Crystal & Functional & Remark & Result \\
\hline
melt-quenched amorphous (In0.66Ga0.34)2O3 & r²SCAN+rVV10 & a learned potential made the glass; this method failed its lab check; its conductivities tend to be low & kAF (T = 100 K) 0.450 W/m-K; kAF (T = 150 K) 0.587 W/m-K; kAF (T = 200 K) 0.681 W/m-K; kAF (T = 250 K) 0.746 W/m-K; kAF (T = 400 K) 0.845 W/m-K; kAF (T = 500 K) 0.874 W/m-K \\
amorphous B47N41H12 at 2.816 g/cm³ & r²SCAN+rVV10 & a learned potential made the glass; the glass is under strong stress; this method failed its lab check; its conductivities tend to be low & kAF (T = 600 K) 2.82 W/m-K \\
melt-quenched amorphous Zr-Al-Hf-La-O-N (cation ratio Zr:Al:Hf:La = 64:17:14:5, N/(N+O) = 0.38) & r²SCAN+rVV10 & a learned potential made the glass; this method failed its lab check; its conductivities tend to be low & kAF (T = 100 K) 0.429 W/m-K; kAF (T = 150 K) 0.604 W/m-K; kAF (T = 200 K) 0.734 W/m-K; kAF (T = 250 K) 0.827 W/m-K; kAF (T = 400 K) 0.977 W/m-K; kAF (T = 500 K) 1.02 W/m-K \\
melt-quenched amorphous Ge–Te (26 at.% Ge and 74 at.% Te) & r²SCAN+rVV10 & a learned potential made the glass; this method failed its lab check; its conductivities tend to be low & kAF (T = 100 K) 0.122 W/m-K; kAF (T = 150 K) 0.126 W/m-K; kAF (T = 200 K) 0.127 W/m-K; kAF (T = 250 K) 0.128 W/m-K; kAF (T = 400 K) 0.129 W/m-K; kAF (T = 500 K) 0.129 W/m-K \\
amorphous Al62Si30Ba8 oxynitride with 34% N & r²SCAN+rVV10 & a learned potential made the glass; this method failed its lab check; its conductivities tend to be low & kAF (T = 600 K) 1.36 W/m-K \\
amorphous Zr90La10 oxynitride with 39% N & r²SCAN+rVV10 & a learned potential made the glass; this method failed its lab check; its conductivities tend to be low & kAF (T = 100 K) 0.467 W/m-K; kAF (T = 150 K) 0.650 W/m-K; kAF (T = 200 K) 0.780 W/m-K; kAF (T = 250 K) 0.870 W/m-K; kAF (T = 400 K) 1.01 W/m-K; kAF (T = 500 K) 1.05 W/m-K \\
melt-quenched amorphous Si-Mg-O-N (cation ratio Si:Mg = 65:35, N/(N+O) = 0.56) & r²SCAN+rVV10 & a learned potential made the glass; this method failed its lab check; its conductivities tend to be low & kAF (T = 600 K) 1.52 W/m-K \\
amorphous Ge61Ti39 oxide & r²SCAN+rVV10 & a learned potential made the glass; this method failed its lab check; its conductivities tend to be low & kAF (T = 600 K) 0.861 W/m-K \\
melt-quenched amorphous LaHfZrOx (La:Hf:Zr = 48:44:8) & r²SCAN+rVV10 & a learned potential made the glass; this method failed its lab check; its conductivities tend to be low & kAF (T = 100 K) 0.412 W/m-K; kAF (T = 150 K) 0.552 W/m-K; kAF (T = 200 K) 0.651 W/m-K; kAF (T = 250 K) 0.719 W/m-K; kAF (T = 400 K) 0.820 W/m-K; kAF (T = 500 K) 0.850 W/m-K \\
melt-quenched amorphous AlTaHfOx (Al:Ta:Hf = 66:21:13) & r²SCAN+rVV10 & a learned potential made the glass; this method failed its lab check; its conductivities tend to be low & kAF (T = 100 K) 0.380 W/m-K; kAF (T = 150 K) 0.586 W/m-K; kAF (T = 200 K) 0.752 W/m-K; kAF (T = 250 K) 0.879 W/m-K; kAF (T = 400 K) 1.10 W/m-K; kAF (T = 500 K) 1.17 W/m-K \\
amorphous Al54Ca30Si16 oxynitride with 38% N & r²SCAN+rVV10 & a learned potential made the glass; this method failed its lab check; its conductivities tend to be low & kAF (T = 600 K) 1.29 W/m-K \\
melt-quenched amorphous AlMgBSiOx (Al:Mg:B:Si = 61:17:14:8) & r²SCAN+rVV10 & a learned potential made the glass; this method failed its lab check; its conductivities tend to be low & kAF (T = 100 K) 0.519 W/m-K; kAF (T = 150 K) 0.789 W/m-K; kAF (T = 200 K) 0.988 W/m-K; kAF (T = 250 K) 1.13 W/m-K; kAF (T = 400 K) 1.37 W/m-K; kAF (T = 500 K) 1.44 W/m-K \\
amorphous Si oxynitride with 56% N & r²SCAN+rVV10 & a learned potential made the glass; this method failed its lab check; its conductivities tend to be low & kAF (T = 600 K) 1.56 W/m-K \\
melt-quenched amorphous InSiGeOx (In:Si:Ge = 51:27:22) & r²SCAN+rVV10 & a learned potential made the glass; this method failed its lab check; its conductivities tend to be low & kAF (T = 600 K) 0.715 W/m-K \\
amorphous Si84Mg16 oxynitride with 49% N & r²SCAN+rVV10 & a learned potential made the glass; this method failed its lab check; its conductivities tend to be low & kAF (T = 600 K) 1.46 W/m-K \\
amorphous Sn52In48 oxide & r²SCAN+rVV10 & a learned potential made the glass; this method failed its lab check; its conductivities tend to be low & kAF (T = 100 K) 0.436 W/m-K; kAF (T = 150 K) 0.578 W/m-K; kAF (T = 200 K) 0.678 W/m-K; kAF (T = 250 K) 0.748 W/m-K; kAF (T = 400 K) 0.857 W/m-K; kAF (T = 500 K) 0.890 W/m-K \\